Computed values

interstitial H near the interface of nitrided SiO2 on the polar faces of 4H-SiC, 0.2 Å into the amorphous SiO2 from interface 2, the C face, (000-1), of 4H-SiC against nitrided SiO2, bonded to 1 N at charge +1, bonded to 1 C at charge -1 / DFT-HSE06 (remark: one site in one model) / total spin magnetisation in charge state +1 0.00 μB / shortest interatomic distance from the H atom to a bonded neighbour, N, charge state +1 1.029 Å / q_IAO(H), charge state +1 0.34 e